Simulation summary

* LiBaOH [P4/nmm, No. 129], neutral Ba vacancy (VBa), 32-atom cell: DSH calculated energy separation between the highest filled and lowest empty states 0.597 eV, largest atomic spin magnetic moment 0.489 μ_B
* Hf5RuZn4 [P4/mmm], Y substituting for Hf (site 3 of 3), 20% Y: WC calculated energy separation between the highest filled and lowest empty states 0.000 eV